DFT results

Task: estimate the r2SCAN+SOC result for substitutional Nb on the vanadium site (site 2 of 2) in V4MoRh5 [P4/mmm] (12.5% Nb).
Answer: density of states within about 0.4 eV of the Fermi energy 0.962 states/eV per atom

Task: estimate the r²SCAN result for the Ni2Sn3 (0001) surface [R-3c] (10.9 Å film).
Answer: E_vac − EF 4.03 eV

Q: What does HSE give for the Zn2Cr3O8 (100) surface [C2/m] (14.2 Å film) (remark: doubtful)?
A: The theoretical Eg is 1.67 eV.

Task: estimate the HSE06+D3 result for a nanosheet of Ta2Cr2O11 [R-3m] (1 layer).
Answer: conduction-band effective mass 0.72 m0

Task: estimate the r²SCAN result for W3Fe4Ga [Pmmm].
Answer: crystal density 13.02 g/cm³, mean NN distance 2.582 Å, unit cell dimension a 3.040 Å, cell length b 4.231 Å, c 8.373 Å and average nearest-neighbor distance around W (CN = 8) 2.598 Å

Task: estimate the optB86b-vdW result for the BaSrNCl (11-20) surface [R3m] (15.7 Å film) (remark: doubtful: it includes the strain energy of another functional's geometry).
Answer: γ_surf 0.74 J m⁻²

Task: estimate the LDA result for a neutral Ga vacancy (site 4 of 7) in ordered Ga0.875Al0.125P [R3m] (48-atom cell).
Answer: theoretical maximum gap around the Fermi energy 0.967 eV and theoretical E_LUMO − E_HOMO 0.000 eV

Q: What does r²SCAN give for a neutral Al vacancy in Mn2FeAl [F-43m] (32-atom cell)?
A: The average nearest-neighbor outward relaxation at the defect site is -0.248 Å and the largest displacement of a host atom is 0.457 Å.

Q: What does r²SCAN give for BaGaGeSb3 [P21/m]?
A: The density of states within about 0.4 eV of the Fermi energy is 0.169 states/eV per atom.

Q: What does GGA-PBEsol give for the hexagonal diamond silicon (10-11) surface [P63/mmc] (4.4 Å film, hydrogen-capped)?
A: The VBM depth below vacuum is 5.07 eV.

Q: What does WC give for substitutional Si on the Ga site in La3Ga [P63/mmc] (1 in 6)?
A: The density of states within about 0.4 eV of the Fermi energy is 1.085 states/eV per atom.

Q: What does rev-vdW-DF2 give for Br substituting for O (site 3 of 3) in MgSeO4 [Pnma] (1 in 32) (remark: doubtful: it includes the strain energy of another functional's geometry)?
A: The energy of substitution is 3.28 eV.

Task: estimate the r²SCAN result for a neutral N-on-Ge antisite in Ti5Ge3N [P63/mcm] (36-atom cell).
Answer: density of states within about 0.4 eV of the Fermi energy 0.572 states/eV per atom

Q: What does WC give for substitutional Te on the P site in NaCl-type yttrium phosphide (1 in 16) (remark: doubtful: it includes the strain energy of another functional's geometry)?
A: The energy of substitution is 0.28 eV.

Q: What does rev-vdW-DF2 give for Sb2OSTe [C2/m]?
A: The K0 is 27 GPa.

Task: estimate the GGA-PBEsol result for CaAg2GeF8 [Cmmm].
Answer: lowest q = 0 optical phonon frequency ν_opt (minus sign if imaginary) 13.11 cm-1

Q: What does GFN1-xTB (tight binding) give for ordered Sn0.125Ge0.75Si0.125 [Cm]?
A: The density of states within about 0.4 eV of the Fermi energy is 0.091 states/eV per atom.

Task: estimate the r2SCAN+D3(BJ) result for the Sc6In2O (111) surface [Fm-3m] (10.3 Å film).
Answer: theoretical Eg 0.00 eV

Task: estimate the GGA-PBEsol result for the CoNi2Cu (11-20) surface [R-3m] (3.7 Å film).
Answer: magnetic moment per atom 0.81 μB per atom

Q: What does HSE give for Y substituting for Sr in Sr2Cu3InSn4 [C222] (1 in 6)?
A: The density of states within about 0.4 eV of the Fermi energy is 0.226 states/eV per atom.

Q: What does GGA-PBEsol give for Fe5Sn [C2/m]?
A: The magnetic moment per atom is 1.91 μB per atom.

Q: What does TASK give for MgTl2SiTe2Se2 [C2]?
A: The hole effective mass (harmonic mean over directions) is 0.573 m0.

Q: What does GGA-PBEsol give for the CaMnNiP2 (100) surface [I-4m2] (5.7 Å film)?
A: The E_vac − EF is 4.00 eV.

Task: estimate the r2SCAN+rVV10 result for substitutional Fe on the W site (site 2 of 3) in TaW3Se6Te2 [Pmm2] (1 in 6).
Answer: density of states within about 0.4 eV of the Fermi energy 0.378 states/eV per atom, spin polarization near the Fermi level 33.18 %, total spin moment per cell 1.619 μ_B and highest spin moment of any atom 2.840 μ_B

Q: What does LDA give for Li4Si2SeS5 [Cm]?
A: The hole effective mass (harmonic mean over directions) is 1.384 m0 and the energy relative to the composition-weighted average of Li2SiS3 and Li2SiSe3 in their Cmc21 forms is 1.585 meV per atom.

Task: estimate the r2SCAN+D3(BJ) result for Lu substituting for Hf in HfZr3STe7 [P3m1] (1 in 4).
Answer: density of states within about 0.4 eV of the Fermi energy 0.194 states/eV per atom

Task: estimate the r2SCAN+SOC result for substitutional Y on the Ta site in TaSn3SSe7 [P3m1] (1 in 4) (remark: doubtful: it includes the strain energy of another functional's geometry).
Answer: energy of substitution -3.41 eV

Task: estimate the HSE result for ordered ScSe0.8S0.2 [I4/m].
Answer: density of states within about 0.2 eV of the Fermi energy 0.302 states/eV per atom

Task: estimate the SevenNet-0 (machine-learned potential) result for Ir2BiO6 [P-31m] (remark: not the ground state).
Answer: K0 110 GPa

Q: What does r2SCAN+D3(BJ)-ATM give for a neutral O interstitial defect in Y2In5Sn [Pbam] (32-atom cell)?
A: The density of states within about 0.4 eV of the Fermi energy is 0.403 states/eV per atom.

Task: estimate the r²SCAN result for substitutional S on the B site in Ta3B2 [P4/mbm] (1 in 12).
Answer: energy of substitution 0.82 eV

Q: What does HSE give for a thin (100)-oriented layer of AgZnVO4 (about 8 Å thick)?
A: The theoretical Eg is 3.58 eV.